| Compound | Case | Theory | Remark | Result |
|---|---|---|---|---|
| amorphous InGaZnO4 | O atom (neighbours Ga at 1.84 Å (which has 3 O), Zn at 1.95 Å (5 O), Zn at 1.98 Å (5 O); 2.53 Å from the defect) at an O vacancy (charge 0; the missing O was bonded to 1 In, 1 Ga and 2 Zn; nearest metals Ga at 1.5 Å, Zn at 1.7 Å, In at 2.3 Å, Zn at 2.6 Å and Zn at 3.3 Å), 1 eV broadening, energy scale calibrated to ZnO's measured peak | r2SCAN with half a core hole | not checked against measurements; a learned potential made the glass | peak cross-section of the O K-edge absorption (1st of 4 peaks) 0.85 Mb; peak cross-section of the O K-edge absorption (2nd of 4 peaks) 0.94 Mb; peak cross-section of the O K-edge absorption (3rd of 4 peaks) 0.88 Mb; peak cross-section of the O K-edge absorption (4th of 4 peaks) 0.48 Mb |
| (CH₃)₃CN overlayer on tetragonal MoSi₂(112) with Si termination | 1.65 nm² cell | RPBE//rev-vdW-DF2 | not checked against measurements; the surface itself rearranges | mean formation energy per adsorbate (4.2 per nm², against CH4(g), NH3(g) and H2(g)) 5.00 eV |
| TiN(111), with a full layer of O in the places of the next N, and H on one O in three | C atom (bonded to 3 H and O; one of 4 alike) of intact adsorbed Hf(OMe)4, coverage 1.08 per nm² | r2SCAN+rVV10 | an idealized termination | bond length C-H 1.09 Å; bond length C-O 1.42 Å; height above the adsorbate-free surface's top heavy atom 3.2 Å |
| the gas-phase reaction Al(dmap)(CH3)2 → Al(CH3N(CH3)CHCH(CH3)O)(CH3) + CH4 | dmap: 1-dimethylamino-2-propoxide | transition-state theory on CCSD(T)//PBE0-D3(BJ) with Lindemann falloff | the same calculation in ωB97M-V missed its lab check on main-group rates | log10 of the rate constant in s⁻¹ (300 °C, in 100 Pa of N2) -11.4 |
| aqueous [LaF6]³⁻ | octahedral, singlet | B3LYP-D4/C-PCM with no outer waters | - | bond length from La to F 2.397 Å |
| β-Ga₂O₃ film (C2/m phase, (001) orientation, free-standing, 8 cation layers) | indexed on a 12.2 × 3.0 × 5.8 Å cell, bare | r2SCAN+rVV10 | this method missed its lab check | change from the bulk in the spacing between cation layers 1 and 2 (counted from the surface, mean of both faces) 1.4 %; change from the bulk in the spacing between cation layers 2 and 3 (counted from the surface, mean of both faces) 2.0 %; change from the bulk in the spacing between cation layers 3 and 4 (counted from the surface, mean of both faces) -0.1 %; change from the bulk in the spacing between cation layers 4 and 5 (counted from the surface, mean of both faces) 0.0 % |
| conversion of CH₃C(O)OOH and SiH(NH₂)₃ to CH₃COOH and Si(OH)(NH₂)₃ in an aqueous medium | undissociated molecules at 1 mol/L in pure water, no explicit solvent | PBE0-D3(BJ)/SMD//B3LYP-D4 | checked against only a few measurements | Gibbs energy of reaction at 25 °C -440.7 kJ/mol |
| amorphous In-Ga-Zn oxide (In:Ga:Zn = 1:3:2) | O atom (of a hydroxyl; neighbours Zn at 2.04 Å (which has 4 O), In at 2.13 Å (5 O), Zn at 2.36 Å (5 O); H at 0.971 Å; 0.97 Å from the defect) at interstitial H (charge +1; as a hydroxyl; nearest metals Zn at 2.4 Å, Zn at 2.5 Å, In at 2.6 Å, Zn at 2.7 Å and Zn at 3.0 Å) | r2SCAN ΔSCF | a learned potential made the glass; without the cell's charged background, about 0.2 eV higher per unit of positive charge | core-level O 1s binding-energy shift (relative to its element's mean in the defect-free film) 1.26 eV |
| an extra Y atom in hydrogenated amorphous silicon carbonitride (SiCN:H) with 39% H | charge +1, mean over cells | PBEsol on r2SCAN geometries | not checked against measurements; the glass is a bond-switching model; a lower path may be missing | barrier to migrate 10 Å from its lowest site 3.52 eV |
| alpha-alumina | Au atom occupying an Al lattice site (Au_Al), charge +2, no free-carrier scattering, 1e20 defects/cm³ | r2SCAN + T-matrix and Boltzmann transport | this method missed its lab check on dopants that give free carriers; the defect's scattering is probably a little low; may not be converged in the phonon mesh | lattice thermal conductivity at 300 K (perpendicular to c) 24.6 W/(m K); lattice thermal conductivity at 300 K (along c) 25.5 W/(m K) |
| α-cristobalite SiO2(101) with 4.9 single silanols per nm², after replacing 0.6 OH per nm² by F | reaction OH(surface) + 1/2 F2(g) → F(surface) + 1/2 O2(g) + 1/2 H2(g), 1.63 nm² cell | RPBE//r2SCAN+rVV10 | not checked against measurements | mean reaction energy (from zero up to this coverage) -0.78 eV |
| decomposition of surface-bound BCl₃ to surface-bound BCl₂ and Cl on Mo(321) with 23.4 coadsorbed B atoms per nm² | 1.11 nm² cell | rev-vdW-DF2 | this method missed its lab check on clean surfaces' barriers; the surface itself rearranges; the layer rearranges into a lower form than its reference; the layer has a lower arrangement that the search missed; the saddle has no imaginary mode on a rigid slab; counts from the reactant's rearranged layer | reverse activation barrier from the separately adsorbed products 0.33 eV |